Calculated properties

We ran HSE06@PBE on Na2NbO6Ta (space group R3) (biaxial ε∥ = -3%, (0001) plane) and found that its computed direct gap Eg,dir is 4.820 eV.
When ordered CdS0.5Se0.5 (space group P-4m2) (ε_biax = +4.5% in the (001) plane, all other strains zero) is calculated with PBE0@PBE, the computed direct gap Eg,dir is 2.079 eV.